Task: estimate the DFT (LDA) result for neutral sulfur on the platinum site (site 2 of 3) in SnPt3S4Se4 (space group P3m1, No. 156) (relative to the pure elements, supercell of 48 atoms) (remark: doubtful: it includes the strain energy of another functional's geometry).
Answer: defect formation energy 1.59 eV

Q: What does DFT-PBEsol give for Cu2GeO3 (space group Cc, No. 9)?
A: The calculated energy gap between occupied and unoccupied states is 0.121 eV and the calculated maximum gap around the Fermi energy is 0.210 eV.

Q: What does DFT-r2SCAN give for the (110) face of intermetallic MgHfPtPd (space group F-43m, No. 216) (film 4.6 angstroms in thickness)?
A: The mean nearest-neighbour distance is 2.638 Å, the slab thickness between the outermost nuclei is 2.768 Å and the shortest interatomic distance d_min is 2.579 Å.

Task: estimate the PET-MAD-S 1.6+D3(BJ) (machine-learned potential) result for the (11-20) surface of MgSnF6 (space group R-3) (10.6 Å film).
Answer: E_surf 0.97 J m-2

Q: What does MN12-SX give for antimony-site bismuth in Al5NAs3Sb (space group P1, No. 1) (substitution level 1/4)?
A: The calculated maximum gap around the Fermi energy is 0.230 eV and the calculated energy gap between occupied and unoccupied states is 0.230 eV.

Q: What does vdW-DF3-opt2 give for neutral selenium on the sulfur site (site 2 of 4) in Pb4S3Se (space group P-1, No. 2) (relative to the pure elements, supercell of 32 atoms) (remark: doubtful: it includes the strain energy of another functional's geometry)?
A: The defect formation energy is 0.24 eV.

Task: estimate the vdW-DF-cx result for Cu substituting for Ni (site 3 of 3) in Ca2IrNi4Sb3 (space group C222) (1 in 12) (remark: doubtful: it includes the strain energy of another functional's geometry).
Answer: substitutional energy 0.32 eV

Task: estimate the DFT-HSE06 result for the (10-10) face of intermetallic LaCuIn (space group P-62m, No. 189) (film 12.9 angstroms in thickness).
Answer: DOS within ~0.2 eV of E_F 0.628 states/eV per atom

Q: What does DFT-HSE06 give for the (010) face of TiVO4 (titanium vanadium oxide) (space group P2_1/m, No. 11) (film 3.7 angstroms in thickness)?
A: The E_surf is 0.39 J m-2.

Q: What does r²SCAN+SOC give for the (11-20) surface of TaMoN2 (space group P-6m2) (4.3 Å film)?
A: The DOS within ~0.2 eV of E_F is 0.520 states/eV per atom.

Task: estimate the r²SCAN+rVV10 result for CsI2F (space group P4/mmm, No. 123).
Answer: effective mass of electrons 0.34 m₀

Task: estimate the DFT-PBEsol result for the (11-20) surface of CaVB4 (space group P6/mmm) (7.6 Å film).
Answer: electron work function 3.53 eV

Q: What does optB88-vdW give for gold-site palladium in intermetallic Ni2AuSn4 (space group R-3m, No. 166) (substitution level 1/4)?
A: The DOS within ~0.4 eV of E_F is 0.376 states/eV per atom.

Q: What does HISS give for intermetallic Sc3Cu6Ga5 (space group C2/m, No. 12)?
A: The DOS within ~0.4 eV of E_F is 0.363 states/eV per atom.

Q: What does PET-OMat-S (machine-learned potential) give for silicon-site manganese in Ta2Si (tantalum silicide) (space group I4/mcm, No. 140) (substitution level 1/8)?
A: The substitutional energy is 1.17 eV.

Q: What does DFT-HSE06 give for the (10-11) face of intermetallic ScPd3Au3 (space group R-3, No. 148) (film 11.8 angstroms in thickness)?
A: The calculated E_g is 0.00 eV.